DFT results

According to SCAN, Zr4CuP (P4/mcc) has a density of electronic states g(E) within roughly 0.4 eV on either side of the Fermi level of 0.857 states/eV per atom. At the vdW-DF level, HfZrNi2Au2Si4 (P-4m2) (m/n superlattice, m = 2, n = 2) shows a density of electronic states g(E) within roughly 0.4 eV on either side of the Fermi level of 0.373 states/eV per atom. At the r2SCAN+rVV10 level, CoNi3S4 (P-43m) shows a density of electronic states g(E) within roughly 0.4 eV on either side of the Fermi level of 0.647 states/eV per atom, a spin polarization P close to the Fermi level of 32.04 %, a maximum local spin moment of 1.457 Bohr magnetons and a local orbital moment on the most magnetic species of 0.025 Bohr magnetons. At the vdW-DF2 level, Ta5Cu (P4/mmm) shows a density of electronic states g(E) within roughly 0.4 eV on either side of the Fermi level of 1.029 states/eV per atom. According to v2-sregTM, Ti2PdIrSiGe (Pm) (m/n superlattice, m = 1, n = 1) has a density of electronic states g(E) within roughly 0.4 eV on either side of the Fermi level of 0.642 states/eV per atom. According to PBEsol, TiTaRuNi3 (R3m) has a density of electronic states g(E) within roughly 0.4 eV on either side of the Fermi level of 1.230 states/eV per atom and a maximum zone-centre vibrational frequency of the computational cell of 399.9 cm^-1. At the MGGAC level, VSe2 (P-3m1) shows a density of electronic states g(E) within roughly 0.4 eV on either side of the Fermi level of 0.502 states/eV per atom, a spin polarization P close to the Fermi level of 75.33 % and a maximum local spin moment of 1.364 Bohr magnetons. At the v2-sregTM level, Ni2AlSi2 (P-3m1) shows a density of electronic states g(E) within roughly 0.4 eV on either side of the Fermi level of 0.276 states/eV per atom. At the r2SCAN+rVV10 level, LaFeGe (P4/nmm) shows a density of electronic states g(E) within roughly 0.4 eV on either side of the Fermi level of 0.824 states/eV per atom. At the optB88-vdW level, Ca4Mg3Cd (Im-3m) shows a density of electronic states g(E) within roughly 0.4 eV on either side of the Fermi level of 0.825 states/eV per atom. According to r²SCAN, MgYAu2Zn2 (P-3m1) has a density of electronic states g(E) within roughly 0.4 eV on either side of the Fermi level of 0.432 states/eV per atom. According to WC, NiPtAuZn (P4/mmm) (m/n superlattice, m = 2, n = 2) has a density of electronic states g(E) within roughly 0.4 eV on either side of the Fermi level of 0.821 states/eV per atom, a spin polarization P close to the Fermi level of -13.16 % and a maximum local spin moment of 0.462 Bohr magnetons. According to LAK, Hg4SrBi2 (R-3m) has a density of electronic states g(E) within roughly 0.4 eV on either side of the Fermi level of 0.328 states/eV per atom. According to vdW-DF2, PbSeS (P4/mbm) (1 + 1 superlattice) has a density of electronic states g(E) within roughly 0.4 eV on either side of the Fermi level of 0.057 states/eV per atom. At the r²SCAN level, Sc4CoZnGa2 (R-3m) shows a density of electronic states g(E) within roughly 0.4 eV on either side of the Fermi level of 0.420 states/eV per atom, a spin polarization P close to the Fermi level of 3.65 % and a maximum local spin moment of 1.580 Bohr magnetons. At the r²SCAN level, Co2PtPdSi2 (P-4m2) shows a density of electronic states g(E) within roughly 0.4 eV on either side of the Fermi level of 0.554 states/eV per atom. At the r2SCAN-L level, Cr2CoB2 (Immm) shows a density of electronic states g(E) within roughly 0.4 eV on either side of the Fermi level of 0.776 states/eV per atom. According to r²SCAN, TaMoRh2 (P4/mmm) (m/n superlattice, m = 2, n = 2) has a density of electronic states g(E) within roughly 0.4 eV on either side of the Fermi level of 0.670 states/eV per atom. According to r²SCAN, Ag4PtAu (P-3m1) (2 + 2 superlattice) has a density of electronic states g(E) within roughly 0.4 eV on either side of the Fermi level of 0.299 states/eV per atom. According to PBEsol, BaCoRhP2 (I-4m2) has a density of electronic states g(E) within roughly 0.4 eV on either side of the Fermi level of 0.728 states/eV per atom. According to r²SCAN, W2B3 (Cmcm) has a density of electronic states g(E) within roughly 0.4 eV on either side of the Fermi level of 0.369 states/eV per atom. At the PBEsol level, FeCo2Ga (Fm-3m) shows a density of electronic states g(E) within roughly 0.4 eV on either side of the Fermi level of 0.510 states/eV per atom, a spin polarization P close to the Fermi level of -14.19 % and a maximum local spin moment of 2.720 Bohr magnetons.